Simulation summary

Within PBEsol ΔSCF on r²SCAN+rVV10 geometries, an N atom (bonded to 2 C and Sn, and to Hf of the surface; one of 2 alike) of intact adsorbed Sn(NMe2)4 on fluorinated monoclinic HfO₂(1̄11) surface (18.3 F/nm²) (surface concentration Γ = 0.76 nm⁻²) (remark: its lab check passed, but had no case like this; the surface is metastable, as it has a lower form; a bond of the surface opens) is found to have a binding energy E_b of the nitrogen 1s level with respect to the vacuum level of the surface without adsorbates (calibrated to one measured line) of 406.10 eV.
An N atom (bonded to O and N) of intact adsorbed N2O on clean Al(111) (surface concentration Γ = 0.91 nm⁻²) was studied in PBEsol ΔSCF on r²SCAN+rVV10 geometries (remark: its lab check passed, but had no case like this; at best metastable, as a reacted form is lower), where its BE(N 1s) relative to the Fermi edge with single-line experimental calibration equals 398.91 eV.
A surface N atom (bonded to 2 Si, and to Si of the adsorbate; 0.2 Å below the adsorbate-free surface's top heavy atom; one of 2 alike) beside reacted trisilylamine (split into H6NSi3 (on N and Si) and 3 × H (on Si)) on clean β-Si₃N₄(0001) slab (surface concentration Γ = 0.67 nm⁻²) was studied in r²SCAN ΔSCF on r²SCAN+rVV10 geometries (remark: its lab check passed, but had no case like this; the surface is metastable, as it has a lower form; other products may be lower), where its binding energy E_b of the nitrogen 1s level with respect to the vacuum level of the surface without adsorbates (calibrated to one measured line) equals 403.91 eV, its N 1s chemical shift referenced to the substrate's own N 1s line equals 1.27 eV, its initial-state contribution to the substrate-referenced nitrogen 1s binding-energy shift equals 1.35 eV and its final-state term of ΔE_B(N 1s) relative to the substrate peak equals -0.08 eV.
An N atom (bonded to 2 C and Mo, and to Si of the surface) of intact adsorbed Mo(NtBu)2(NMe2)2 on amorphous SiO₂ bearing 4.1 fluorine atoms per square nanometer (surface concentration Γ = 0.69 nm⁻²) was studied in r²SCAN ΔSCF on r²SCAN+rVV10 geometries (remark: its lab check passed, but had no case like this; one small patch, and a learned potential made the glass; the surface is metastable, as it has a lower form), where its binding energy E_b of the nitrogen 1s level with respect to the vacuum level of the surface without adsorbates (calibrated to one measured line) equals 404.89 eV.
Within PBEsol ΔSCF on r²SCAN+rVV10 geometries, an N atom (bonded to 2 C and Si, and to Si of the surface) of intact adsorbed SiMe3(NMe2) on bare (112̄0) face of 4H-SiC (surface concentration Γ = 0.93 nm⁻²) (remark: its lab check passed, but had no case like this; at best metastable, as a reacted form is lower) is found to have a binding energy E_b of the nitrogen 1s level with respect to the vacuum level of the surface without adsorbates (calibrated to one measured line) of 405.54 eV.
Within r²SCAN ΔSCF on r²SCAN+rVV10 geometries, a surface N atom (bonded to 3 Al, and to Ta of the adsorbate; 0.1 Å above the adsorbate-free surface's top heavy atom; one of 2 alike) beside intact adsorbed TaCl5 on AlN(101̄0) (clean surface) (surface concentration Γ = 1.08 nm⁻²) (remark: its lab check passed, but had no case like this; partly dissociated, with a bond stretched by over 18%; at best metastable, as a reacted form is lower) is found to have a binding energy E_b of the nitrogen 1s level with respect to the vacuum level of the surface without adsorbates (calibrated to one measured line) of 401.67 eV, a N 1s chemical shift referenced to the substrate's own N 1s line of 0.57 eV, an initial-state contribution to the substrate-referenced nitrogen 1s binding-energy shift of 0.94 eV and a final-state term of ΔE_B(N 1s) relative to the substrate peak of -0.37 eV.
An N atom (in a molecule with no bond to the surface; bonded to 2 C and Si; accepting an H bond from O) of intact adsorbed SiH3(NiPr2) on am-Al₂O₃ with a surface OH concentration of 7.2 per nm² (surface concentration Γ = 0.90 nm⁻²) was studied in HSE06 ΔSCF on r²SCAN+rVV10 geometries (remark: its lab check passed, but had no case like this; one small patch, and a learned potential made the glass; the surface is metastable, as it has a lower form), where its binding energy E_b of the nitrogen 1s level with respect to the vacuum level of the surface without adsorbates (calibrated to one measured line) equals 403.70 eV.
A surface N atom (bonded to 3 Ga, and to C of the adsorbate; 0.1 Å above the adsorbate-free surface's top heavy atom) beside reacted Pt(MeCp)Me3 (split into C8H13Pt (on Ga and N) and CH3 (on Ga)) on bare GaN(10-10) (coverage 1.01 per nm²) was studied in r²SCAN ΔSCF on r²SCAN+rVV10 geometries (remark: its lab check passed, but had no case like this; other products may be lower), where its binding energy E_b of the nitrogen 1s level with respect to the vacuum level of the surface without adsorbates (calibrated to one measured line) equals 403.03 eV, its N 1s chemical shift referenced to the substrate's own N 1s line equals 1.24 eV, its initial-state contribution to the substrate-referenced nitrogen 1s binding-energy shift equals 1.00 eV and its final-state term of ΔE_B(N 1s) relative to the substrate peak equals 0.24 eV.
An added N atom (bonded to 1 Si at 1.74 Å and 3 Mo at 2.14 Å; 1.5 Å outside the electrode's outer plane) at N on O's site (1.5 Å outside the electrode's outer plane) in a stack of Mo(110)/amorphous SiO₂/Mo(110) with an excess of 1.8 O atoms nm⁻² was studied in LAK ΔSCF on r²SCAN geometries (remark: atoms' shifts narrowly missed their lab check; one small model of the interface; the stack has a lower, rebuilt form; the oxide's binding energies are probably too high), where its N 1s XPS peak position in binding energy (E_F = 0, calibrated to one measured peak) equals 396.90 eV.
An N atom (in C12H29N3Ta; bonded to 2 C and Ta, and to Zr of the surface) of the adsorbed product of the step O-H* + Ta(NtBu)(NEt2)3 → O-Ta(NtBu)(NEt2)2* + HNEt2 on hydroxylated monoclinic ZrO2(001), with 7.5 bridging OH per nm² (coverage 0.93 per nm²) was studied in r²SCAN ΔSCF on r²SCAN+rVV10 geometries (remark: its lab check passed, but had no case like this; the product may have lower forms), where its binding energy E_b of the nitrogen 1s level with respect to the vacuum level of the surface without adsorbates (calibrated to one measured line) equals 402.51 eV.
Within r²SCAN ΔSCF on r²SCAN+rVV10 geometries, an N atom (bonded to H and 2 C, and to Ga of the surface) of intact adsorbed HNMe2 on GaAs(110) (clean surface) (surface concentration Γ = 0.74 nm⁻²) (remark: its lab check passed, but had no case like this) is found to have a binding energy E_b of the nitrogen 1s level with respect to the vacuum level of the surface without adsorbates (calibrated to one measured line) of 405.31 eV.
An N atom (bonded to 2 C and Hf) of intact adsorbed Hf(NEtMe)4 on bare NiSi(010), in the setting Pnma, whose b is the shortest axis (coverage 0.44 per nm²) was studied in PBEsol ΔSCF on r²SCAN+rVV10 geometries (remark: its lab check passed, but had no case like this; the thin slab distorts; the surface is metastable, as it has a lower form; a charge-transfer final state, so the main line may lie higher), where its BE(N 1s) relative to the Fermi edge with single-line experimental calibration equals 398.75 eV.
Within PBEsol ΔSCF on r²SCAN+rVV10 geometries, an N atom (in C8H21N2Si; bonded to 2 C and Si) of reacted SiH2(NEt2)2 (split into C8H21N2Si (on Cu and O) and H (on Cu)) on Cu₂O(111) (clean surface) (surface concentration Γ = 0.81 nm⁻²) (remark: its lab check passed, but had no case like this; another termination may be more stable; the surface is metastable, as it has a lower form; includes a rearrangement of the slab; other products may be lower) is found to have a binding energy E_b of the nitrogen 1s level with respect to the vacuum level of the surface without adsorbates (calibrated to one measured line) of 404.01 eV.
Within r²SCAN ΔSCF on r²SCAN+rVV10 geometries, an N atom (in C4H12NSi; bonded to 2 C and Si) of the adsorbed product of the step O-H* + SiH2(NEt2)2 → O-SiH2(NEt2)* + HNEt2 on hydroxylated anatase TiO₂ (001) facet with 4.7 singly coordinated OH groups per nm² (surface concentration Γ = 0.78 nm⁻²) (remark: its lab check passed, but had no case like this; the real surface's full reconstruction is left out; the product may have lower forms) is found to have a binding energy E_b of the nitrogen 1s level with respect to the vacuum level of the surface without adsorbates (calibrated to one measured line) of 403.35 eV.
A surface N atom (bonded to H and 3 Ti, and to Al of the adsorbate; donating an H bond to N; 0.2 Å above the adsorbate-free surface's top heavy atom) beside intact adsorbed AlMe3 on TiN(111) with NH adsorbed at 100% of the lattice positions that the next N atoms would occupy (surface concentration Γ = 1.08 nm⁻²) was studied in r²SCAN ΔSCF on r²SCAN+rVV10 geometries (remark: its lab check passed, but had no case like this; an idealized termination), where its BE(N 1s) relative to the Fermi edge with single-line experimental calibration equals 396.95 eV, its N 1s chemical shift referenced to the substrate's own N 1s line equals -0.27 eV, its initial-state contribution to the substrate-referenced nitrogen 1s binding-energy shift equals -0.84 eV and its final-state term of ΔE_B(N 1s) relative to the substrate peak equals 0.57 eV.
An N atom (bonded to H and 2 C, and to Ir of the surface) of intact adsorbed HNEt2 on bare Ir(111) (coverage 0.98 per nm²) was studied in r²SCAN ΔSCF on r²SCAN+rVV10 geometries (remark: its lab check passed, but had no case like this), where its BE(N 1s) relative to the Fermi edge with single-line experimental calibration equals 399.61 eV.